DFT (PBE) gives the (110) surface of FeCoPt2 (Pmmm) (4.4 Å film) a vacuum work function of 5.20 eV.
DFT (PBE) predicts that a (112̄0)-oriented rhombohedral NbZrSi₂ surface (R3̄m) (5.6 Å thick film) has a surface energy per unit area of 1.86 J m⁻².
DFT (PBE) gives Cl on the S site (Cl_S) in rhombohedral InNaS₂ (R3̄m) (1 out of 14) (remark: doubtful: it includes the strain energy of another functional's geometry) a ΔE_sub of -0.16 eV.
DFT-LDA gives a (100)-oriented monoclinic Sc₄O₃Se₂S surface (C2) (4.4 Å thick film) an ionisation energy of 5.56 eV.
SevenNet-l3i5+D3(BJ) (machine-learned potential) gives a nanosheet of 3R-MoSSe (layer count 1) a cleavage energy Ecl of 0.53 J m⁻².
DFT (PBE) predicts that neutral O at an interstitial site (Oᵢ) in trigonal Al₃Pt₂ (P3̄m1) (-0.8% biaxial strain in the (0001) plane, 30-atom supercell) has a density of electronic states g(E) within roughly 0.4 eV on either side of the Fermi level of 0.207 states/eV per atom.
PET-OMat-S (machine-learned potential) gives a neutral Cd vacancy (site 2 of 2) in Cd3ZnS4 (P-42m) (under -0.5% of biaxial strain in the (001) plane, 32-atom cell, from the pure elements) an E_f of 3.77 eV.
r2SCAN meta-GGA gives a neutral Na vacancy (site 2 of 2) in Na2TaNbO6 (R3) (40-atom cell, from the pure elements) (remark: doubtful: it includes the strain energy of another functional's geometry) an E_f of 4.91 eV.
HSE06 hybrid DFT predicts that Zn substituting for In in Sc2InN3 (P-3m1) (under +3% of biaxial strain in the (0001) plane ({111} on the underlying cubic axes), 1 in 4) has a calculated width of the largest electronic gap close to EF of 2.145 eV and a calculated HOMO-LUMO gap of 0.000 eV.
As measured, Cu2GeS3 (Cc) has a formation enthalpy of -213.7 kJ/mol (298 K, EMF). PET-MAD-S 1.6 (machine-learned potential) predicts that monoclinic Cu₂GeS₃ (Cc) has a ΔEf of -0.44 eV atom⁻¹.
PET-MAD-S 1.6 (machine-learned potential) gives monoclinic InAl₅PAs₅ (Pm) a polycrystalline longitudinal elastic wave velocity vl of 5.494 km/s, a transverse elastic wave velocity in the polycrystal of 3.111 km/s and a Debye temperature ΘD from the average sound velocity of 360.3 K.
SCAN predicts that neutral antisite Sn on the Si sublattice (Sn_Si) (site 1 of 2) in trigonal SnGe₉Si₂ (P3m1) (36-atom supercell, elemental reference states) (remark: doubtful: it includes the strain energy of another functional's geometry) has an E_f of 0.04 eV.
optB88-vdW gives a sheet of TiPBr (Pmmn) (1 layer) a calculated bandgap energy of 0.00 eV.
PBE+D3(BJ) gives a nanosheet of monoclinic CuMgClBr₃ (Cm) (2 ML) a mean distance to the closest neighbouring atom of 2.490 Å, an out-of-plane distance between the outermost atoms of 9.182 Å and an average interlayer spacing of 6.130 Å.
DFT (PBEsol) predicts that the (110) surface of YAlSi (Cmcm) (14.8 Å film) has a surface energy per unit area of 1.59 J m⁻².
PBE+D3(BJ) gives a nanosheet of rhombohedral TaAsBr (R3m) (layer count 1) a cleavage energy Ecl of 0.63 J m⁻².
SevenNet-l3i5 (machine-learned potential) gives a (111)-oriented cubic Sr₃Ca surface (Pm3̄m) (10.2 Å thick film) a surface energy per unit area of 0.11 J m⁻².
DFT (PBE) gives a neutral Ge-on-Si antisite (4-fold site) in Si2CGe (R3m) (under +0.5% of biaxial strain in the (0001) plane (on the ordered crystal's own axes), 28-atom cell, from the pure elements) an E_f of 0.58 eV.
PW91 predicts that the (111) surface of AuBi2 (Fm-3m) (16.4 Å film) has a vacuum work function of 4.09 eV.
optB88-vdW predicts that InGaSe2 (P-6m2) has a calculated width of the largest electronic gap close to EF of 0.319 eV and a calculated HOMO-LUMO gap of 0.319 eV.
PW91 gives V2FePd (P4/mmm) a density of electronic states g(E) within roughly 0.4 eV on either side of the Fermi level of 1.161 states/eV per atom.
PET-OMat-S (machine-learned potential) gives TiNb2Mo2N5 (P3m1) a Hill shear modulus of 186.3 GPa, a modulus of elasticity (Hill average) of 466.2 GPa, an elastic stiffness c11 of 543.7 GPa, an elastic stiffness c12 of 175.2 GPa, an elastic stiffness c13 of 183.6 GPa and an elastic stiffness c33 of 647.4 GPa.
r2SCAN meta-GGA predicts that a sheet of HfZrSnS6 has a calculated bandgap energy of 1.41 eV.
DFT (PBEsol) gives a (110)-oriented cubic CuHf surface (Pm3̄m) (4.5 Å thick film) a density of electronic states g(E) within roughly 0.2 eV on either side of the Fermi level of 1.484 states/eV per atom.